With HSE06, we obtain for a neutral palladium vacancy defect in Pt$_{4}$Pd$_{4}$Bi (space group I4/mmm) (pure-element reservoirs, 27-atom supercell) (remark: doubtful: it includes the strain energy of another functional's geometry) a formation energy of 1.05 eV.

Calculations on HfNb$_{2}$Zr$_{3}$GeSi$_{2}$ (space group Amm2) with PBEsol+DMFT yield a largest lasting moment of a d shell in the paramagnet of 0.069 μB, a largest instantaneous moment of a d shell of 1.721 μB and a mass enhancement of the quasiparticles of 1.046.

With HISS, we obtain for the (101) facet of RhSn$_{2}$ (space group I4/mcm) (8.5 Å thick layer) (remark: doubtful: it includes the strain energy of another functional's geometry) a surface energy of 0.92 J/m2.

Calculations on the (010) facet of Pb$_{3}$SnS$_{4}$ (space group C2/m) (8.3 Å thick layer) with HSE03 yield an electron affinity of 3.17 eV.

Calculations on Ti$_{3}$Mo$_{2}$C$_{5}$ (space group C2/m) with PBEsol yield a formation energy of -0.63 eV/atom.

Calculations on the (100) facet of NdCuGa$_{3}$ (space group I4mm) (4.2 Å thick layer) with SOGGA yield a spin polarisation near the Fermi level of 63.98 % and a largest spin moment on one atom of 3.135 μB.

With r2SCAN+SOC, we obtain for Y substituting for Mo in MoP2 (space group Cmc21) (1 in 12) (remark: doubtful: it includes the strain energy of another functional's geometry) a substitution energy of 0.81 eV.

Calculations on a neutral gold-on-arsenic antisite defect in K$_{3}$Au$_{3}$As$_{2}$ (space group R$\bar{3}$m) (32 atoms/cell) with r2SCAN yield a mean outward shift of the defect site's first shell of neighbours of 0.276 Å and a largest shift of a host atom of 0.625 Å.

Calculations on the (11$\bar{2}$0) facet of Pd$_{2}$AsTe (space group P$\bar{6}$m2) (7.9 Å thick layer) with MGGAC yield a density of states within about 0.2 eV of the Fermi level of 0.459 states/eV per atom.

Calculations on AgAuS2 (space group P21/c) with r2SCAN yield a formation energy of -0.14 eV/atom.

With r2SCAN, we obtain for Co$_{2}$VGe$_{2}$ (space group I4/mmm) a calculated band gap of 0.00 eV.

With LDA, we obtain for Pb$_{6}$STe$_{2}$Se$_{3}$ (space group C2/m) (remark: doubtful) a hole mass (harmonic mean over directions) of 0.113 m_e.

Calculations on Co$_{2}$AlSi$_{2}$ (space group P$\bar{3}$m1) with r2SCAN yield a density of states within about 0.4 eV of the Fermi level of 0.322 states/eV per atom.

With PET-OMAD-S (machine-learned potential), we obtain for In substituting for Ga (next to 3 As and 1 P) in Ga8PAs7 (space group I-42m) (1 in 16) a substitution energy of 0.39 eV.

With r2SCAN+rVV10, we obtain for the (001) facet of ScZrGe (space group P4/nmm) (22.5 Å thick layer) (remark: doubtful: it includes the strain energy of another functional's geometry) a surface energy of 1.15 J/m2.

With rVV10, we obtain for a neutral bromine vacancy defect (site 2 of 3) in TiBr$_{2}$I (space group Amm2) (32 atoms/cell) a density of states within about 0.4 eV of the Fermi level of 1.011 states/eV per atom.

With LDA, we obtain for Rb$_{2}$Li$_{2}$PbO$_{4}$ (space group C2/m) a calculated band gap of 1.53 eV.

With PBEsol, we obtain for the (100) facet of W$_{8}$Ru (space group I4/mmm) (9.4 Å thick layer) a surface energy of 4.18 J/m2.

Calculations on a sheet of Li$_{2}$ReBr$_{6}$ (space group P$\bar{3}$1m) (2-layer stack) with rVV10 (remark: not the ground state) yield an ionization potential of 6.29 eV.

With HSE06, we obtain for a neutral fluorine vacancy defect in rhodium(III) fluoride (space group Fd$\bar{3}$m) (32 atoms/cell) (remark: doubtful) a calculated gap between filled and empty levels of 0.850 eV.

With r2SCAN, we obtain for a hydrogen substitutional on oxygen in BaCu$_{2}$O$_{2}$ (space group I4$_{1}$/amd) (25% H-doped) a lattice constant a of 5.734 Å, a lattice constant c of 10.06 Å, a mean distance from the doped site to its 2 nearest neighbours of 1.659 Å and a change in volume per atom of 0.305 %.

With PBEsol, we obtain for a hafnium substitutional on lanthanum in SrLa$_{2}$S$_{2}$F$_{4}$ (space group I4/mmm) (sublattice concentration 1/10) a substitution energy of 3.06 eV.

With SevenNet-l3i5 (machine-learned potential), we obtain for the (110) facet of Y$_{2}$NiZn (space group Fm$\bar{3}$m) (4.8 Å thick layer) a surface energy of 0.65 J/m2.

Calculations on the (111) facet of Zr$_{3}$Sn (space group Pm$\bar{3}$m) (12.7 Å thick layer) with HSE06 yield a calculated band gap of 0.00 eV. Experiment gives bulk Zr3Sn (A15, Pm-3n) a band gap of 0 eV (a metal, no gap).

With r2SCAN, we obtain for the (010) facet of ordered Si$_{0.5}$Ge$_{0.25}$Sn$_{0.25}$ (space group Fmm2) (H-terminated 9.7 Å slab) an electron affinity of 3.68 eV.

With PBEsol, we obtain for the (111) facet of L12 Fe$_{3}$Ni (6.0 Å thick layer) a density of states within about 0.2 eV of the Fermi level of 1.153 states/eV per atom, a spin polarisation near the Fermi level of -56.76 % and a largest spin moment on one atom of 2.612 μB.

With HSE06, we obtain for Sr$_{2}$BiSbO$_{2}$S$_{3}$ (space group Cm) an energy of mixing from Sr2Sb2O2S3 and Sr2Bi2O2S3 in the C2/m structure of -0.060 meV/atom.

With optB88-vdW, we obtain for Ti3GaO6 (space group R3) a magnetic moment of 0.28 μB/atom.

With HSEsol, we obtain for the (001) facet of V$_{2}$Rh$_{3}$ (space group Immm) (20.6 Å thick layer) a work function of 4.01 eV.

With LDA, we obtain for the (010) facet of Ti$_{3}$Pt$_{2}$PdZn$_{2}$Al (space group Amm2) (12.8 Å thick layer) a density of states within about 0.2 eV of the Fermi level of 0.883 states/eV per atom.

With PBEsol, we obtain for a neutral Pt vacancy (5-fold site) in Ca2Pt3AlGe4 (space group P-4m2) (30-atom cell, from the pure elements) a formation energy of 1.75 eV.

With PBEsol, we obtain for a phosphorus substitutional on tin in copper zinc tin selenide (space group I$\bar{4}$2m) (sublattice concentration 1/4) a substitution energy of 1.61 eV.